Compound & Theory & Remark & Result \\
\hline
a-W$_{0.5}$Ta$_{0.05}$Si$_{0.08}$B$_{0.37}$ & r2SCAN & a learned potential made the glass & specific heat capacity in the harmonic approximation at 100 K 0.101 J/g·K; specific heat capacity in the harmonic approximation at 150 K 0.134 J/g·K; specific heat capacity in the harmonic approximation at 200 K 0.157 J/g·K; specific heat capacity in the harmonic approximation at 250 K 0.174 J/g·K; specific heat capacity in the harmonic approximation at 300 K 0.187 J/g·K; specific heat capacity in the harmonic approximation at 400 K 0.203 J/g·K \\
a-Al$_{0.43}$Ge$_{0.42}$Si$_{0.1}$Ga$_{0.05}$O$_{1.76}$ & r2SCAN+rVV10 & a learned potential made the glass & specific heat capacity in the harmonic approximation at 100 K 0.223 J/g·K; specific heat capacity in the harmonic approximation at 150 K 0.348 J/g·K; specific heat capacity in the harmonic approximation at 200 K 0.451 J/g·K; specific heat capacity in the harmonic approximation at 250 K 0.535 J/g·K; specific heat capacity in the harmonic approximation at 300 K 0.602 J/g·K; specific heat capacity in the harmonic approximation at 400 K 0.696 J/g·K \\
amorphous Co60P20Zr15B5 & r2SCAN & a learned potential made the glass & specific heat capacity in the harmonic approximation at 100 K 0.218 J/g·K; specific heat capacity in the harmonic approximation at 150 K 0.301 J/g·K; specific heat capacity in the harmonic approximation at 200 K 0.349 J/g·K; specific heat capacity in the harmonic approximation at 250 K 0.378 J/g·K; specific heat capacity in the harmonic approximation at 300 K 0.397 J/g·K; specific heat capacity in the harmonic approximation at 400 K 0.417 J/g·K \\
a-Y$_{0.81}$Al$_{0.19}$O$_{1.5}$ & r2SCAN+rVV10 & a learned potential made the glass & specific heat capacity in the harmonic approximation at 100 K 0.197 J/g·K; specific heat capacity in the harmonic approximation at 150 K 0.304 J/g·K; specific heat capacity in the harmonic approximation at 200 K 0.383 J/g·K; specific heat capacity in the harmonic approximation at 250 K 0.440 J/g·K; specific heat capacity in the harmonic approximation at 300 K 0.480 J/g·K; specific heat capacity in the harmonic approximation at 400 K 0.530 J/g·K \\
a-Ga$_{0.5}$In$_{0.31}$W$_{0.19}$O$_{1.785}$ & r2SCAN+rVV10 & a learned potential made the glass & specific heat capacity in the harmonic approximation at 500 K 0.458 J/g·K; specific heat capacity in the harmonic approximation at 600 K 0.474 J/g·K \\
a-Al$_{0.53}$Ti$_{0.47}$O$_{1.735}$ & r2SCAN+rVV10 & a learned potential made the glass & specific heat capacity in the harmonic approximation at 100 K 0.227 J/g·K; specific heat capacity in the harmonic approximation at 150 K 0.389 J/g·K; specific heat capacity in the harmonic approximation at 200 K 0.527 J/g·K; specific heat capacity in the harmonic approximation at 250 K 0.637 J/g·K; specific heat capacity in the harmonic approximation at 300 K 0.721 J/g·K; specific heat capacity in the harmonic approximation at 400 K 0.835 J/g·K \\
a-C-Si-H-N (29 at.% Si, 26 at.% H and 9 at.% N, balance C, mass density 1.934 g cm⁻³) & r2SCAN+rVV10 & a learned potential made the glass & specific heat capacity in the harmonic approximation at 500 K 1.22 J/g·K; specific heat capacity in the harmonic approximation at 600 K 1.32 J/g·K \\
a-Zr$_{0.36}$La$_{0.26}$Si$_{0.26}$Ti$_{0.12}$O$_{1.87}$ & r2SCAN+rVV10 & a learned potential made the glass & specific heat capacity in the harmonic approximation at 100 K 0.191 J/g·K; specific heat capacity in the harmonic approximation at 150 K 0.289 J/g·K; specific heat capacity in the harmonic approximation at 200 K 0.364 J/g·K; specific heat capacity in the harmonic approximation at 250 K 0.421 J/g·K; specific heat capacity in the harmonic approximation at 300 K 0.464 J/g·K; specific heat capacity in the harmonic approximation at 400 K 0.522 J/g·K \\
a-Ge$_{0.19}$As$_{0.49}$S$_{0.32}$ & r2SCAN+rVV10 & a learned potential made the glass & specific heat capacity in the harmonic approximation at 100 K 0.242 J/g·K; specific heat capacity in the harmonic approximation at 150 K 0.308 J/g·K; specific heat capacity in the harmonic approximation at 200 K 0.344 J/g·K; specific heat capacity in the harmonic approximation at 250 K 0.365 J/g·K; specific heat capacity in the harmonic approximation at 300 K 0.377 J/g·K; specific heat capacity in the harmonic approximation at 400 K 0.391 J/g·K \\
Ni$_{0.5}$Co$_{0.18}$Si$_{0.32}$ amorphous alloy & r2SCAN & a learned potential made the glass; some cells are partly ordered & specific heat capacity in the harmonic approximation at 500 K 0.488 J/g·K; specific heat capacity in the harmonic approximation at 600 K 0.494 J/g·K \\
a-SiLaZrO$_{x}$N$_{y}$ (Si:La:Zr = 52:29:19, O:N = 65:35) & r2SCAN+rVV10 & a learned potential made the glass & specific heat capacity in the harmonic approximation at 500 K 0.562 J/g·K; specific heat capacity in the harmonic approximation at 600 K 0.589 J/g·K \\
a-Al$_{0.76}$Hf$_{0.12}$Si$_{0.12}$O$_{1.62}$ & r2SCAN+rVV10 & a learned potential made the glass & specific heat capacity in the harmonic approximation at 100 K 0.180 J/g·K; specific heat capacity in the harmonic approximation at 150 K 0.311 J/g·K; specific heat capacity in the harmonic approximation at 200 K 0.426 J/g·K; specific heat capacity in the harmonic approximation at 250 K 0.521 J/g·K; specific heat capacity in the harmonic approximation at 300 K 0.596 J/g·K; specific heat capacity in the harmonic approximation at 400 K 0.701 J/g·K \\
amorphous Fe68B26Zr6 & r2SCAN & a learned potential made the glass & specific heat capacity in the harmonic approximation at 500 K 0.504 J/g·K; specific heat capacity in the harmonic approximation at 600 K 0.514 J/g·K \\
a-La$_{0.59}$Si$_{0.3}$Zr$_{0.11}$O$_{1.705}$ & r2SCAN+rVV10 & a learned potential made the glass & specific heat capacity in the harmonic approximation at 100 K 0.187 J/g·K; specific heat capacity in the harmonic approximation at 150 K 0.266 J/g·K; specific heat capacity in the harmonic approximation at 200 K 0.323 J/g·K; specific heat capacity in the harmonic approximation at 250 K 0.366 J/g·K; specific heat capacity in the harmonic approximation at 300 K 0.397 J/g·K; specific heat capacity in the harmonic approximation at 400 K 0.440 J/g·K \\
amorphous Ta31Ti27Zr27Y15 oxide & r2SCAN+rVV10 & a learned potential made the glass & specific heat capacity in the harmonic approximation at 100 K 0.162 J/g·K; specific heat capacity in the harmonic approximation at 150 K 0.250 J/g·K; specific heat capacity in the harmonic approximation at 200 K 0.318 J/g·K; specific heat capacity in the harmonic approximation at 250 K 0.370 J/g·K; specific heat capacity in the harmonic approximation at 300 K 0.407 J/g·K; specific heat capacity in the harmonic approximation at 400 K 0.456 J/g·K \\
a-Ta$_{0.5}$Ti$_{0.3}$Pb$_{0.2}$O$_{2.05}$ & r2SCAN+rVV10 & a learned potential made the glass & specific heat capacity in the harmonic approximation at 100 K 0.144 J/g·K; specific heat capacity in the harmonic approximation at 150 K 0.207 J/g·K; specific heat capacity in the harmonic approximation at 200 K 0.256 J/g·K; specific heat capacity in the harmonic approximation at 250 K 0.293 J/g·K; specific heat capacity in the harmonic approximation at 300 K 0.321 J/g·K; specific heat capacity in the harmonic approximation at 400 K 0.356 J/g·K \\
a-As$_{0.27}$Te$_{0.29}$Se$_{0.17}$S$_{0.27}$ & r2SCAN+rVV10 & a learned potential made the glass & specific heat capacity in the harmonic approximation at 100 K 0.216 J/g·K; specific heat capacity in the harmonic approximation at 150 K 0.256 J/g·K; specific heat capacity in the harmonic approximation at 200 K 0.277 J/g·K; specific heat capacity in the harmonic approximation at 250 K 0.289 J/g·K; specific heat capacity in the harmonic approximation at 300 K 0.296 J/g·K; specific heat capacity in the harmonic approximation at 400 K 0.304 J/g·K \\
a-SiZrBO$_{x}$N$_{y}$ (Si:Zr:B = 69:24:7, O:N = 70:30) & r2SCAN+rVV10 & a learned potential made the glass & specific heat capacity in the harmonic approximation at 100 K 0.208 J/g·K; specific heat capacity in the harmonic approximation at 150 K 0.333 J/g·K; specific heat capacity in the harmonic approximation at 200 K 0.441 J/g·K; specific heat capacity in the harmonic approximation at 250 K 0.531 J/g·K; specific heat capacity in the harmonic approximation at 300 K 0.606 J/g·K; specific heat capacity in the harmonic approximation at 400 K 0.717 J/g·K \\
amorphous As50Sn15Sb5Se30 & r2SCAN+rVV10 & a learned potential made the glass & specific heat capacity in the harmonic approximation at 500 K 0.289 J/g·K; specific heat capacity in the harmonic approximation at 600 K 0.290 J/g·K \\
a-P$_{2}$O$_{5}$–Al$_{2}$O$_{3}$–Na$_{2}$O–K$_{2}$O (40 mol% P$_{2}$O$_{5}$, 20 mol% Al$_{2}$O$_{3}$, 35 mol% Na$_{2}$O, 5 mol% K$_{2}$O) & r2SCAN+rVV10 & a learned potential made the glass & specific heat capacity in the harmonic approximation at 100 K 0.354 J/g·K; specific heat capacity in the harmonic approximation at 150 K 0.508 J/g·K; specific heat capacity in the harmonic approximation at 200 K 0.627 J/g·K; specific heat capacity in the harmonic approximation at 250 K 0.722 J/g·K; specific heat capacity in the harmonic approximation at 300 K 0.798 J/g·K; specific heat capacity in the harmonic approximation at 400 K 0.912 J/g·K \\
a-La$_{0.53}$Al$_{0.29}$Sr$_{0.18}$O$_{1.41}$ & r2SCAN+rVV10 & a learned potential made the glass & specific heat capacity in the harmonic approximation at 100 K 0.195 J/g·K; specific heat capacity in the harmonic approximation at 150 K 0.274 J/g·K; specific heat capacity in the harmonic approximation at 200 K 0.330 J/g·K; specific heat capacity in the harmonic approximation at 250 K 0.370 J/g·K; specific heat capacity in the harmonic approximation at 300 K 0.399 J/g·K; specific heat capacity in the harmonic approximation at 400 K 0.436 J/g·K \\
Co$_{0.57}$Fe$_{0.28}$Zr$_{0.07}$B$_{0.08}$ amorphous alloy & r2SCAN & a learned potential made the glass & specific heat capacity in the harmonic approximation at 100 K 0.233 J/g·K; specific heat capacity in the harmonic approximation at 150 K 0.315 J/g·K; specific heat capacity in the harmonic approximation at 200 K 0.359 J/g·K; specific heat capacity in the harmonic approximation at 250 K 0.384 J/g·K; specific heat capacity in the harmonic approximation at 300 K 0.399 J/g·K; specific heat capacity in the harmonic approximation at 400 K 0.416 J/g·K \\
a-Hf$_{0.58}$Sr$_{0.31}$Ta$_{0.11}$O$_{1.745}$ & r2SCAN+rVV10 & a learned potential made the glass & specific heat capacity in the harmonic approximation at 500 K 0.346 J/g·K; specific heat capacity in the harmonic approximation at 600 K 0.357 J/g·K \\
a-Zn$_{0.56}$Si$_{0.3}$Sn$_{0.14}$O$_{1.44}$ & r2SCAN+rVV10 & a learned potential made the glass & specific heat capacity in the harmonic approximation at 100 K 0.227 J/g·K; specific heat capacity in the harmonic approximation at 150 K 0.329 J/g·K; specific heat capacity in the harmonic approximation at 200 K 0.407 J/g·K; specific heat capacity in the harmonic approximation at 250 K 0.468 J/g·K; specific heat capacity in the harmonic approximation at 300 K 0.516 J/g·K; specific heat capacity in the harmonic approximation at 400 K 0.581 J/g·K \\
a-Si$_{0.69}$P$_{0.16}$B$_{0.15}$O$_{2.005}$ & r2SCAN+rVV10 & a learned potential made the glass; the cells have voids & specific heat capacity in the harmonic approximation at 100 K 0.273 J/g·K; specific heat capacity in the harmonic approximation at 150 K 0.420 J/g·K; specific heat capacity in the harmonic approximation at 200 K 0.547 J/g·K; specific heat capacity in the harmonic approximation at 250 K 0.654 J/g·K; specific heat capacity in the harmonic approximation at 300 K 0.746 J/g·K; specific heat capacity in the harmonic approximation at 400 K 0.889 J/g·K \\
amorphous As40Se40Te20 & r2SCAN+rVV10 & a learned potential made the glass & specific heat capacity in the harmonic approximation at 500 K 0.282 J/g·K; specific heat capacity in the harmonic approximation at 600 K 0.283 J/g·K \\
Fe$_{0.76}$Hf$_{0.12}$B$_{0.12}$ amorphous alloy & r2SCAN & a learned potential made the glass & specific heat capacity in the harmonic approximation at 100 K 0.196 J/g·K; specific heat capacity in the harmonic approximation at 150 K 0.265 J/g·K; specific heat capacity in the harmonic approximation at 200 K 0.304 J/g·K; specific heat capacity in the harmonic approximation at 250 K 0.327 J/g·K; specific heat capacity in the harmonic approximation at 300 K 0.341 J/g·K; specific heat capacity in the harmonic approximation at 400 K 0.358 J/g·K \\
a-Hf$_{0.64}$Si$_{0.36}$O$_{2}$ & r2SCAN+rVV10 & a learned potential made the glass & specific heat capacity in the harmonic approximation at 500 K 0.408 J/g·K; specific heat capacity in the harmonic approximation at 600 K 0.426 J/g·K \\
a-AlBaO$_{x}$N$_{y}$ (Al:Ba = 89:11, O:N = 57:43) & r2SCAN+rVV10 & a learned potential made the glass & specific heat capacity in the harmonic approximation at 100 K 0.193 J/g·K; specific heat capacity in the harmonic approximation at 150 K 0.329 J/g·K; specific heat capacity in the harmonic approximation at 200 K 0.449 J/g·K; specific heat capacity in the harmonic approximation at 250 K 0.549 J/g·K; specific heat capacity in the harmonic approximation at 300 K 0.628 J/g·K; specific heat capacity in the harmonic approximation at 400 K 0.736 J/g·K \\
a-In$_{0.64}$Hf$_{0.19}$Si$_{0.17}$O$_{1.68}$ & r2SCAN+rVV10 & a learned potential made the glass & specific heat capacity in the harmonic approximation at 100 K 0.161 J/g·K; specific heat capacity in the harmonic approximation at 150 K 0.232 J/g·K; specific heat capacity in the harmonic approximation at 200 K 0.287 J/g·K; specific heat capacity in the harmonic approximation at 250 K 0.329 J/g·K; specific heat capacity in the harmonic approximation at 300 K 0.360 J/g·K; specific heat capacity in the harmonic approximation at 400 K 0.401 J/g·K \\
a-Ag$_{0.05}$Ge$_{0.09}$Te$_{0.66}$S$_{0.2}$ & r2SCAN+rVV10 & a learned potential made the glass & specific heat capacity in the harmonic approximation at 500 K 0.239 J/g·K; specific heat capacity in the harmonic approximation at 600 K 0.240 J/g·K \\
amorphous Si41H38N21 at 2.170 g/cm³ & r2SCAN+rVV10 & a learned potential made the glass & specific heat capacity in the harmonic approximation at 100 K 0.270 J/g·K; specific heat capacity in the harmonic approximation at 150 K 0.445 J/g·K; specific heat capacity in the harmonic approximation at 200 K 0.605 J/g·K; specific heat capacity in the harmonic approximation at 250 K 0.746 J/g·K; specific heat capacity in the harmonic approximation at 300 K 0.867 J/g·K; specific heat capacity in the harmonic approximation at 400 K 1.05 J/g·K \\